Formula  Symmetry  Functional  Remark  Result
PtAl5  I4/mcm  PET-MAD-S 1.6 (machine-learned potential)  -  single-crystal elastic constant C44 51.55 GPa; Poisson's ratio νH in the Hill approximation 0.277; longitudinal sound speed in the polycrystalline material 5.988 km s⁻¹; transverse sound velocity vt of the polycrystalline aggregate 3.328 km s⁻¹; Debye temperature from elastic constants 433.2 K
VZnGa2  P4/mmm, tetragonal  MACE-MPA-0 (machine-learned potential)  -  single-crystal elastic constant C44 46.53 GPa; Poisson's ratio νH in the Hill approximation 0.304; longitudinal sound speed in the polycrystalline material 4.762 km s⁻¹; transverse sound velocity vt of the polycrystalline aggregate 2.526 km s⁻¹; Debye temperature from elastic constants 345.0 K
Ni4AuIn3  P4/mmm, tetragonal  SevenNet-l3i5 (machine-learned potential)  doubtful: it relaxed to a cell whose proportions differ from the given one's by over 8%  single-crystal elastic constant C44 47.00 GPa; Poisson's ratio νH in the Hill approximation 0.431; longitudinal sound speed in the polycrystalline material 3.922 km s⁻¹; transverse sound velocity vt of the polycrystalline aggregate 1.368 km s⁻¹; Debye temperature from elastic constants 186.7 K
Ba3Mg3Sb2AsH3  R3, rhombohedral  MACE-MPA-0 (machine-learned potential)  -  single-crystal elastic constant C44 31.45 GPa; Poisson's ratio νH in the Hill approximation 0.203; longitudinal sound speed in the polycrystalline material 3.848 km s⁻¹; transverse sound velocity vt of the polycrystalline aggregate 2.349 km s⁻¹; Debye temperature from elastic constants 265.3 K
Ag3NO3S  R3c, rhombohedral  MACE-MPA-0 (machine-learned potential)  -  single-crystal elastic constant C44 14.33 GPa; highest Γ-point phonon frequency of the simulation cell 935.8 cm-1; Poisson's ratio νH in the Hill approximation 0.304; longitudinal sound speed in the polycrystalline material 2.750 km s⁻¹; transverse sound velocity vt of the polycrystalline aggregate 1.458 km s⁻¹; Debye temperature from elastic constants 196.1 K
AgZn2AlS4  I-42m, tetragonal  PET-MAD-S 1.6 (machine-learned potential)  -  single-crystal elastic constant C44 35.58 GPa; highest Γ-point phonon frequency of the simulation cell 435.9 cm-1; Poisson's ratio νH in the Hill approximation 0.337; longitudinal sound speed in the polycrystalline material 5.105 km s⁻¹; transverse sound velocity vt of the polycrystalline aggregate 2.534 km s⁻¹; Debye temperature from elastic constants 309.8 K
AgAlGeS4  I-4, tetragonal  PET-OMAD-S (machine-learned potential)  -  single-crystal elastic constant C44 27.33 GPa; Poisson's ratio νH in the Hill approximation 0.290; longitudinal sound speed in the polycrystalline material 4.209 km s⁻¹; transverse sound velocity vt of the polycrystalline aggregate 2.287 km s⁻¹; Debye temperature from elastic constants 271.7 K
ZrVAg  P4/nmm, tetragonal  PET-OMAD-S (machine-learned potential)  -  single-crystal elastic constant C44 23.40 GPa; Poisson's ratio νH in the Hill approximation 0.416; longitudinal sound speed in the polycrystalline material 4.216 km s⁻¹; transverse sound velocity vt of the polycrystalline aggregate 1.601 km s⁻¹; Debye temperature from elastic constants 209.8 K